Simulation summary

| Formula | Symmetry | Theory | Result |
|---|---|---|---|
| V₄SiTe₈ | F4̄3m | r2SCAN+rVV10 | abs(m_spin) on V (SOC) 2.00 Bohr magnetons; abs(m_spin) on Te (SOC) 0.12 Bohr magnetons; net spin moment μ_S from a spin-orbit calculation 7.67 μB per formula unit |
| YCrNpO₆ | P3̄1c | r2SCAN+U | abs(m_spin) on Cr (SOC) 2.37 Bohr magnetons; abs(m_spin) on Np (SOC) 1.09 Bohr magnetons; net spin moment μ_S from a spin-orbit calculation 3.94 μB per formula unit |
| GdSI | Pmmn | r2SCAN+rVV10 | abs(m_spin) on Gd (SOC) 6.94 Bohr magnetons |
| CsRbPuO₃ | C2/c | r2SCAN | abs(m_spin) on Pu (SOC) 3.17 Bohr magnetons; net spin moment μ_S from a spin-orbit calculation 3.86 μB per formula unit |
| TlAg₂TcCl₈ | P1̄ | r2SCAN+rVV10 | abs(m_spin) on Tl (SOC) 0.16 Bohr magnetons; abs(m_spin) on Tc (SOC) 1.85 Bohr magnetons |
| Sr₂NpZrO₆ | C2/m | r2SCAN+U | abs(m_spin) on Np (SOC) 2.46 Bohr magnetons |
| PuMoO₆ | P2₁/c | r2SCAN+U | abs(m_spin) on Pu (SOC) 1.49 Bohr magnetons |
| Ni₂PdPt | Pmmm | r2SCAN | abs(m_spin) on Ni (SOC) 0.94 Bohr magnetons; abs(m_spin) on Pd (SOC) 0.33 Bohr magnetons; abs(m_spin) on Pt (SOC) 0.41 Bohr magnetons; net spin moment μ_S from a spin-orbit calculation 2.45 μB per formula unit |
| K₄Y₃PuSe₈ | R3̄m | r2SCAN+rVV10 | abs(m_spin) on Pu (SOC) 4.64 Bohr magnetons; net spin moment μ_S from a spin-orbit calculation 4.85 μB per formula unit |
| LiCdPuO₅ | C2/c | r2SCAN+U | abs(m_spin) on Pu (SOC) 1.00 Bohr magnetons |
| RbNiNpS4 | P21/m | r2SCAN | abs(m_spin) on Ni (SOC) 0.87 Bohr magnetons; abs(m_spin) on Np (SOC) 2.66 Bohr magnetons |
| Hf₂TiCu₂Zn₅ | P4/mbm | r2SCAN | abs(m_spin) on Ti (SOC) 0.78 Bohr magnetons; net spin moment μ_S from a spin-orbit calculation 1.11 μB per formula unit |
| Cs₂ReI₄Br₂ | C2/m | r2SCAN+rVV10 | abs(m_spin) on Re (SOC) 1.89 Bohr magnetons |
| KBiCuCl₆ | C2 | r2SCAN+rVV10 | abs(m_spin) on Cu (SOC) 0.60 Bohr magnetons; net spin moment μ_S from a spin-orbit calculation 1.00 μB per formula unit |
| K3Sr2IrO6 | C2/m | r2SCAN | abs(m_spin) on Ir (SOC) 0.78 Bohr magnetons |
| VCrNiPt | Pmmm | r2SCAN | abs(m_spin) on V (SOC) 1.35 Bohr magnetons; abs(m_spin) on Cr (SOC) 2.63 Bohr magnetons; net spin moment μ_S from a spin-orbit calculation 1.46 μB per formula unit |
| Y₂FeSn₆ | Cmmm | r2SCAN | abs(m_spin) on Fe (SOC) 2.49 Bohr magnetons |
| PbCm₂Si₂S₈ | Cc | r2SCAN | size of the spin moment μ_S per curium atom with spin-orbit interaction included 6.55 Bohr magnetons; net spin moment μ_S from a spin-orbit calculation 13.67 μB per formula unit |
| Y3Co2Sn3 | Cmcm | r2SCAN | abs(m_spin) on Co (SOC) 1.48 Bohr magnetons |
| LaTa₂Co₉ | R3̄m | r2SCAN | abs(m_spin) on La (SOC) 0.19 Bohr magnetons; abs(m_spin) on Ta (SOC) 0.17 Bohr magnetons |
| Cr₂TeO₆ | P4₂/mnm | r2SCAN+U | abs(m_spin) on Cr (SOC) 2.40 Bohr magnetons |
| NaNpF₆ | Fm3̄m | r2SCAN+U | abs(m_spin) on Np (SOC) 1.66 Bohr magnetons; net spin moment μ_S from a spin-orbit calculation 1.88 μB per formula unit |
| PbCo2V2O8 | I41cd | r2SCAN+U | abs(m_spin) on Co (SOC) 2.58 Bohr magnetons |
| RhVTe₄ | P2/m | r2SCAN+rVV10 | abs(m_spin) on V (SOC) 1.75 Bohr magnetons |